Formula; System; Method; Remark; Core-level Si 2p3/2 binding energy (from the vacuum level of the adsorbate-free surface, calibrated to one measured line) [eV]; Core-level Si 2p3/2 binding-energy shift (relative to the substrate's own line) [eV]
OH-terminated amorphous SiO₂ (4.1 OH nm⁻²); "Si atom (in a molecule with no bond to the surface; bonded to 3 O and C) of intact adsorbed (3-aminopropyl)triethoxysilane, adsorbed at an areal density of 0.69/nm²"; PBEsol ΔSCF on r2SCAN+rVV10 geometries; "its lab check passed, but had no case like this; one small patch, and a learned potential made the glass; the surface is metastable, as it has a lower form"; 107.45; -1.14